PBEsol run on orthorhombic ZnGeN2 in Pna21 finished: static dielectric constant ε_0 = 10.6
HSE03 run on Ti₂N in P3̄m1, sheared by +2.4% between the [112̄0] and [11̄00] axes finished: lowest zone-center optical phonon frequency (negative if imaginary) = 200.0 cm⁻¹
SevenNet-l3i5+D3(BJ) (machine-learned potential) run on Sr₂HgO₃ in I4/mmm finished: cell volume per atom = 16.4 Å³ per atom
r2SCAN run on Ba₂Sr₂CuPdO₄Se₂ in I4̄m2 finished: electronic density of states near the Fermi level (within about 0.4 eV) = 0.409 states/eV per atom, highest Γ-point phonon frequency of the simulation cell = 528.8 cm⁻¹
r2SCAN run on PdSnTe₂ in R3̄m finished: ab-plane ρ × λ = 10.78 10⁻¹⁶ Ω m², ρ × λ parallel to the c axis = 9.569 10⁻¹⁶ Ω m²
PET-OMAD-S (machine-learned potential) run on Si₂CSn in Fmm2 finished: shear modulus (VRH average) = 49.54 GPa, Hill Young's modulus E_H = 127.8 GPa, Poisson's ratio (Voigt–Reuss–Hill average) = 0.290, speed of sound (longitudinal, polycrystalline) = 6.315 km s⁻¹, aggregate shear-wave velocity V_S = 3.434 km s⁻¹, elastic-constant Debye temperature T_D = 431.5 K
r2SCAN run on CaHfCu2 in P4/mmm finished: cell volume per atom = 19.2 Å³ per atom
r2SCAN run on MgSnSiO₅ in Cc (remark: without LO-TO splitting) finished: highest phonon wavenumber at q = 0 (without LO–TO splitting) = 986 cm⁻¹
HISS run on Al₂C in P6₃/mmc (remark: without LO-TO splitting) finished: highest phonon wavenumber at q = 0 (without LO–TO splitting) = 727 cm⁻¹
HSE06 run on Ta₂Mn in I4/mmm finished: calculated electronic band gap = 0.00 eV
BEEF-vdW run on MgTiZn₂ in Fm3̄m finished: cell volume per atom = 16.5 Å³ per atom
LDA run on NaRbZnS2 in P3m1 (remark: doubtful: it includes the strain energy of another functional's geometry) finished: ΔE_f = -0.91 eV/atom
PBEsol run on TbTlSe₂ in R3̄m finished: a-axis length = 4.128 Å, c = 22.74 Å, ρ = 7.739 g/cc, mean nearest-neighbor separation = 2.957 Å, mean separation ⟨d⟩ between terbium and its 6 closest neighbors = 2.859 Å [experimental value: a = 4.21, c = 23.13 Å (α-NaFeO2 type); TbTlSe2 (monoclinic): density 7.22 g/cm³ (X-ray)]
PBEsol+D3(BJ) run on Al₂Se₅ in I4/m (remark: doubtful) finished: hole conductivity effective mass (directional harmonic mean) = 3.128 m_e
PBEsol run on W3GeSi2 in P4/mmm finished: ΔE_f = 0.14 eV/atom
HSE06 run on Pd₅SnGe in P4/mmm finished: calculated electronic band gap = 0.00 eV